Computed values

When monoclinic CoNaNi2O4 in P2_1/m is calculated with r2SCAN+U+rVV10, the site magnetic moment (max.) is 1.64 μB, the magnetic polarization J is 0.00 T and the energy change from FM to the most stable non-FM ordering is -68 meV per magnetic atom.
When cubic InPbRh2 in Fm-3m is calculated with r2SCAN meta-GGA, the site magnetic moment (max.) is 0.32 μB, the magnetic polarization J is 0.11 T, the abs(P(E_F)) is 20 % and the energy change from FM to the most stable non-FM ordering is 6 meV per magnetic atom.
When monoclinic Mg4NiO5 in C2/c is calculated with r2SCAN meta-GGA, the site magnetic moment (max.) is 1.61 μB, the magnetic polarization J is 0.00 T and the energy change from FM to the most stable non-FM ordering is -44 meV per magnetic atom.
We ran r2SCAN meta-GGA on AlTa4S8 in R3m (remark: the magnetic order is undecided) and found that its site magnetic moment (max.) is 0.19 μB, its magnetic polarization J is 0.05 T and its energy change from FM to the most stable non-FM ordering is -1 meV per magnetic atom.
When Ti4VCrC6 in P2/m is calculated with r2SCAN meta-GGA, the site magnetic moment (max.) is 1.72 μB, the magnetic polarization J is 0.00 T, the abs(P(E_F)) is 0.00 % and the energy change from FM to the most stable non-FM ordering is -50 meV per magnetic atom.
When monoclinic FeLa2NaO6 in P2_1/c is calculated with r2SCAN+U, the site magnetic moment (max.) is 2.69 μB, the magnetic polarization J is 0.00 T and the energy change from FM to the most stable non-FM ordering is -2 meV per magnetic atom.
We ran r2SCAN meta-GGA on tetragonal Ir4Mn5PdRh in P4/mmm (remark: the magnetic order is undecided) and found that its site magnetic moment (max.) is 4.07 μB, its magnetic polarization J is 0.00 T, its abs(P(E_F)) is 0.00 % and its energy change from FM to the most stable non-FM ordering is -186 meV per magnetic atom.
We ran r2SCAN meta-GGA on Si6O5(PO4)5 in P1 (remark: the magnetic order is undecided) and found that its site magnetic moment (max.) is 0.23 μB, its magnetic polarization J is 0.03 T and its energy change from FM to the most stable non-FM ordering is 0.0 meV per magnetic atom.
We ran r2SCAN meta-GGA on Er3Pt in Pnma (remark: 4f moments left out; the magnetic order is undecided) and found that its site magnetic moment (max.) is 0.04 μB, its magnetic polarization J is 0.05 T, its abs(P(E_F)) is 17 % and its energy change from FM to the most stable non-FM ordering is 4 meV per magnetic atom.
We ran r2SCAN meta-GGA on tetragonal Ba4Cu5La2O14Ta in P4/mbm and found that its site magnetic moment (max.) is 0.50 μB, its magnetic polarization J is 0.00 T, its abs(P(E_F)) is 0.00 % and its energy change from FM to the most stable non-FM ordering is -63 meV per magnetic atom.
We ran r2SCAN meta-GGA on Ni2Pt in Amm2 (remark: the magnetic order is undecided) and found that its site magnetic moment (max.) is 0.93 μB, its magnetic polarization J is 0.58 T, its abs(P(E_F)) is 66 % and its energy change from FM to the most stable non-FM ordering is 3 meV per magnetic atom.
When tetragonal Co5GePt4 in P4/m is calculated with r2SCAN meta-GGA, the site magnetic moment (max.) is 2.16 μB, the magnetic polarization J is 0.98 T, the abs(P(E_F)) is 58 % and the energy change from FM to the most stable non-FM ordering is 44 meV per magnetic atom.
We ran r2SCAN meta-GGA on orthorhombic Ce2O4Sr in Pnma (remark: the magnetic order is undecided) and found that its site magnetic moment (max.) is 0.92 μB, its magnetic polarization J is 0.21 T and its energy change from FM to the most stable non-FM ordering is 1 meV per magnetic atom.
We ran r2SCAN meta-GGA on rhombohedral CoHf3Te6 in R-3 and found that its site magnetic moment (max.) is 1.85 μB, its magnetic polarization J is 0.00 T, its abs(P(E_F)) is 0.00 % and its energy change from FM to the most stable non-FM ordering is -6 meV per magnetic atom.
We ran r2SCAN meta-GGA on orthorhombic As2MnRbZn in Cccm and found that its site magnetic moment (max.) is 3.70 μB, its magnetic polarization J is 0.00 T, its abs(P(E_F)) is 0.00 % and its energy change from FM to the most stable non-FM ordering is -15 meV per magnetic atom.
We ran r2SCAN+rVV10 on Ba6GeO2 in C2/m (remark: the magnetic order is undecided) and found that its site magnetic moment (max.) is 0.05 μB, its magnetic polarization J is 0.00 T and its abs(P(E_F)) is 69 %.
We ran r2SCAN meta-GGA on triclinic GaMnO3 in P-1 and found that its site magnetic moment (max.) is 3.21 μB, its magnetic polarization J is 0.00 T and its energy change from FM to the most stable non-FM ordering is -39 meV per magnetic atom.
When rhombohedral CoK2O12Te3 in R-3m is calculated with r2SCAN+U, the site magnetic moment (max.) is 0.97 μB, the magnetic polarization J is 0.00 T and the energy change from FM to the most stable non-FM ordering is -2 meV per magnetic atom.
When hexagonal KPtSr2YZn3 in P-6m2 is calculated with r2SCAN+rVV10 (remark: the magnetic order is undecided), the site magnetic moment (max.) is 0.02 μB, the magnetic polarization J is 0.01 T and the abs(P(E_F)) is 17 %.
We ran r2SCAN meta-GGA on tetragonal Ba2In4O3Sc6Y2 in I4mm (remark: the magnetic order is undecided) and found that its site magnetic moment (max.) is 0.15 μB, its magnetic polarization J is 0.03 T, its abs(P(E_F)) is 11 % and its energy change from FM to the most stable non-FM ordering is 1 meV per magnetic atom.
When CoNi4Cu11 in P4/mmm is calculated with r2SCAN meta-GGA (remark: the magnetic order is undecided), the site magnetic moment (max.) is 2.00 μB, the magnetic polarization J is 0.00 T, the abs(P(E_F)) is 0.00 % and the energy change from FM to the most stable non-FM ordering is -1 meV per magnetic atom.
When tetragonal CoGeY in P4/nmm is calculated with r2SCAN meta-GGA, the site magnetic moment (max.) is 1.40 μB, the magnetic polarization J is 0.00 T, the abs(P(E_F)) is 0.00 % and the energy change from FM to the most stable non-FM ordering is -39 meV per magnetic atom.
When monoclinic AuNb7S16 in P2/c is calculated with r2SCAN+rVV10 (remark: the magnetic order is undecided), the site magnetic moment (max.) is 0.40 μB, the magnetic polarization J is 0.00 T, the abs(P(E_F)) is 0.00 % and the energy change from FM to the most stable non-FM ordering is -2 meV per magnetic atom.
We ran r2SCAN meta-GGA on tetragonal Al3FeMn3Zn in P4mm and found that its site magnetic moment (max.) is 3.32 μB, its magnetic polarization J is 0.00 T, its abs(P(E_F)) is 0.00 % and its energy change from FM to the most stable non-FM ordering is -59 meV per magnetic atom.